| Formula | Case | Method | Remark | Segregation energy from the film center, negative if favorable [eV per Nd] |
|---|---|---|---|---|
| a free-standing (101) film of 6 cation layers cut from tetragonal (P42/nmc) ZrO2 | indexed on a 3.6 × 3.6 × 5.2 Å cell, bare, doped with 2 Nd for Zr and 1 O vacancy per 45 Å² cell, dopants in the second cation layer | LDA on r2SCAN+rVV10 geometries | the same calculation in r2SCAN+rVV10 missed its lab check; the doped film is only metastable with the dopants in the middle; includes a rearrangement of a face with the dopants in the middle | -0.407 |
| unsupported (101) thin film of I41/amd anatase TiO2 with a thickness of 6 metal-atom layers | 2×1 lateral cell (39 Å²), no adsorbates, 2 substitutional Nd at Ti sites and 1 V_O, dopants in the subsurface cation layer | one-shot HSE06 on r2SCAN+rVV10 orbitals and geometries | the same calculation in r2SCAN+rVV10 missed its lab check; includes a move of the O vacancy to the surface | -0.099 |